According to r2SCAN+rVV10, Ba2PaP3 (C2/m) has a ΔE_f of -1.37 eV/atom.
At the r²SCAN level, BaAu2Ge2 (No. 139) shows a ΔE_f of -0.52 eV/atom.
At the r²SCAN level, Ag3AlSn (P21/m) shows a ΔE_f of 0.07 eV/atom.
At the r²SCAN level, Ag3GaAl3 (No. 176) shows a ΔE_f of 0.06 eV/atom.
According to r²SCAN, Hf5CoSn3 (P63/mcm) has a ΔE_f of -0.41 eV/atom.
According to r2SCAN+rVV10, PbTcO4Cl (No. 12) has a ΔE_f of -1.49 eV/atom.
At the r²SCAN level, KCaBiF6 (No. 174) shows a ΔE_f of -3.26 eV/atom.
At the r²SCAN level, La2Pd5Cu2 (No. 123) shows a ΔE_f of -0.61 eV/atom.
According to r²SCAN, Ca2PdSi3 (No. 191) has a ΔE_f of -0.73 eV/atom.
According to r²SCAN, CsBa2Mn2H11 (No. 139) has a ΔE_f of -0.32 eV/atom.
At the r²SCAN level, Ba3Ga2Ge4 (No. 12) shows a ΔE_f of -0.62 eV/atom.
According to r²SCAN, La2Pt6Si (No. 164) has a ΔE_f of -1.08 eV/atom.
According to r²SCAN, Ti8CrGe2 (No. 71) has a ΔE_f of -0.27 eV/atom.
According to r²SCAN, Ti3VRh2 (No. 123) has a ΔE_f of -0.60 eV/atom.
At the r2SCAN+rVV10 level, C12H16Br2O2 (P-1) shows a ΔE_f of -0.20 eV/atom.
At the r²SCAN level, TiNbB4 (No. 119) shows a ΔE_f of -0.93 eV/atom.
At the r²SCAN level, Sc2MgInN (No. 123) shows a ΔE_f of -1.06 eV/atom.
According to r2SCAN+rVV10, SbSF (Pnma) has a ΔE_f of -1.22 eV/atom.
At the r²SCAN level, K2Na2OsO6 (No. 12) shows a ΔE_f of -1.54 eV/atom.
According to r²SCAN, Ba2CaAuO6 (No. 225) has a ΔE_f of -1.93 eV/atom.
At the r²SCAN level, Na2PbPa2O7 (Imm2) shows a ΔE_f of -2.90 eV/atom.
According to r2SCAN+rVV10, Cs2Bi2ZnS5 (No. 62) has a ΔE_f of -0.96 eV/atom.
According to r2SCAN+U, BiNi4O8 (No. 148) has a ΔE_f of -0.91 eV/atom.
According to r2SCAN+rVV10, SrNbP (No. 129) has a ΔE_f of -0.94 eV/atom.